Computed values

V3MoSi2 [Cmmm, no. 65] by PET-OMAD-S (machine-learned potential) (remark: without LO-TO splitting) → highest phonon wavenumber at q = 0 (without LO–TO splitting) 393 cm^-1
LaAuSi [Pmma, no. 51] by PET-OMAD-S (machine-learned potential) (remark: without LO-TO splitting) → highest phonon wavenumber at q = 0 (without LO–TO splitting) 356 cm^-1
TaNS [C2/m, no. 12] by r2SCAN+D3(BJ)-ATM (remark: without LO-TO splitting) → highest phonon wavenumber at q = 0 (without LO–TO splitting) 877 cm^-1
MgZr2Rh [P4mm], +0.5% uniaxial strain along [110] by PET-OMAD-S (machine-learned potential) (remark: without LO-TO splitting) → highest phonon wavenumber at q = 0 (without LO–TO splitting) 300 cm^-1